Calculated properties

At the ωB97M-V/SMD//B3LYP-D4 with no outer waters and a literature proton hydration energy level, the aqueous equilibrium [Ni(C2H3O2)(H2O)5]⁺ ⇌ [Ni(C2H3O2)(OH)(H2O)4] + H⁺ (ligand, in any protonation state: acetate) (remark: this method missed its lab check; the method's mean absolute error on like measurements is 4.1 log units) shows a negative base-10 logarithm of the acid dissociation constant at 25 °C of 10.9 and a standard free energy of reaction (ΔG°_r, 25 °C) of 62.4 kJ mol⁻¹. According to r²SCAN+rVV10, the reaction Hf* + F* + H2(g) → HfH* + HF(g) at a top Hf atom (originally bonded to 6 F) on non-crystalline HfF$_4$ (1.39 nm² supercell) (remark: not checked against measurements; one site of one small amorphous model) has a ΔE$_{uptake}$ of the ligand of 2.37 eV.